DFT results

[CAM-B3LYP] AlIn2GaO6 (P-6m2, hexagonal), same cell size and shape as ScIn2GaO6: calculated smallest direct gap = 6.286 eV
[r2SCAN] K2PtSe2 (Cmc2_1, orthorhombic) (remark: without LO-TO splitting): top optical phonon = 217 cm-1
[PBEsol] Li2PdF3Cl (Amm2): volume = 14 Å³/atom
[rVV10] TiN2O6F2 (P-3, trigonal): calculated band gap = 2.5 eV